When a Ga atom (bonded to 5 O; 2.45 Å from the defect) at interstitial H (charge -1; as a hydroxyl; nearest metals Ga at 2.3 Å, Ga at 2.5 Å, Ga at 2.5 Å, Ga at 2.9 Å and In at 3.3 Å) in amorphous In-Ga-Zn oxide (In:Ga:Zn = 1:4:1) is calculated with r2SCAN (remark: such values missed their lab check; a learned potential made the glass; metals trap two of the electrons, and in HSE06 such forms are almost never as stable as charge +1; includes a lasting rearrangement of the glass; the sign means little, as η is near 1), the nuclear quadrupole coupling constant C_Q of ⁷¹Ga is -23.3 MHz and the quadrupolar asymmetry parameter ηQ is 0.98.